According to r2SCAN+rVV10, the etch step *SnF + *O + HF(g) + H2O(g) → *SnF-F + *O-H + H2O(g) (HF splitting its H-F bond over SnF and O, with H2O as the proton's relay) on fluorinated rutile SnO2(110), with 4.7 terminal F and 4.7 bridging F per nm² (1.29 nm² cell) (remark: sensitive to the slab's thickness; the saddle covers only a later part of the step) has a Sn-F distance at the transition state (a bond that the reaction forms) of 3.66 Å, a O-H distance at the transition state (a bond that the reaction forms, shorter of two) of 0.99 Å, a O-H distance at the transition state (a bond that the reaction forms, longer of two) of 2.91 Å, a F-H distance at the transition state (a bond that the reaction breaks) of 1.93 Å, a O-H distance at the transition state (a bond that the reaction breaks) of 0.98 Å and a lower bound on the transition state's imaginary frequency of 131 cm-1.